DFT results

1. hexagonal HfMoN$_2$ (space group No. 174): MACE-MPA-0 (machine-learned potential) atomic volume 11.6 Å³ per atom
2. monoclinic CoNiGeSi(010) slab (space group No. 11), 9.8-Å-thick slab: LDA (remark: doubtful: it includes the strain energy of another functional's geometry) specific surface energy 2.17 J m⁻²
3. tetragonal barium tin tetrafluoride: PBEsol+D3 orientationally averaged effective hole mass (harmonic average) 2.277 m0
4. LaScH4 (space group R-3m): PBE density of electronic states g(E) within roughly 0.4 eV on either side of the Fermi level 0.310 states/eV per atom
5. D019 Ti$_3$Ga(0001) slab, 11.5-Å-thick slab: r2SCAN computed bandgap energy 0.00 eV
6. chalcopyrite silver gallium disulfide (space group No. 122), neutral Ag vacancy defect, 32-atom supercell, referenced to the pure elements: SevenNet-0 (machine-learned potential) defect formation energy 0.45 eV
7. GeSi4C (space group Imm2): MS2 density of electronic states g(E) within roughly 0.2 eV on either side of the Fermi level 0.018 states/eV per atom
8. cubic MnFe$_2$Si (space group No. 225): r2SCAN (remark: doubtful: the average over energy may be far from the value at the Fermi level itself, and can even change the other way) density of electronic states g(E) within roughly 0.4 eV on either side of the Fermi level 0.723 states/eV per atom